Formula  Space group  Case  Theory  Elastic Debye temperature θD [K]
VIr3  I4/mmm  -  hybrid DFT (HSE06)  468.9
MgZn4SSe4  I-4m2  using the CdZn4SSe4 cell parameters  DFT-PBEsol  276.0
scandium orthoaluminate  P21/m  -  DFT-PBEsol  677.9
Ba5P2OSe  P4/mmm  -  DFT (r2SCAN)  231.0